Simulation summary

Q: What does vdW-DF-cx give for MnB2 in P6/mmm (remark: not the ground state)?
A: The lowest zone-center optical phonon frequency (negative if imaginary) is 393.4 1/cm.

Task: estimate the GGA-PBEsol result for NiAl2 in Fm-3m (on the lattice of RhAl2).
Answer: lowest zone-center optical phonon frequency (negative if imaginary) 227.4 1/cm

Q: What does MACE-MPA-0 (machine-learned potential) give for Ag2Hg in P6/mmm (on the lattice of Ag2Bi)?
A: The lowest zone-center optical phonon frequency (negative if imaginary) is -47.75 1/cm.

Task: estimate the PET-MAD-S 1.6 (machine-learned potential) result for Cd5Pb3Te8 in Cm.
Answer: lowest zone-center optical phonon frequency (negative if imaginary) 13.88 1/cm

Task: estimate the MACE-MPA-0 (machine-learned potential) result for HfGeSi2Se8 in P3m1.
Answer: lowest zone-center optical phonon frequency (negative if imaginary) -64.69 1/cm

Task: estimate the MACE-MPA-0 (machine-learned potential) result for MgAgSb in F-43m (+2.4% biaxial strain in the (001) plane, other dimensions held).
Answer: lowest zone-center optical phonon frequency (negative if imaginary) 96.01 1/cm

Q: What does PET-MAD-S 1.6 (machine-learned potential) give for LT-TiPtGe?
A: The lowest zone-center optical phonon frequency (negative if imaginary) is 207.0 1/cm.

Q: What does PBE+D3(BJ) give for ordered Hf0.5Zr0.5S2 in P-3m1 (-2.4% uniaxial strain along [1-100], other dimensions held)?
A: The lowest zone-center optical phonon frequency (negative if imaginary) is 29.97 1/cm, the average ε∞ is 10.19 and the polarization-averaged long-wavelength refractive index is 3.192.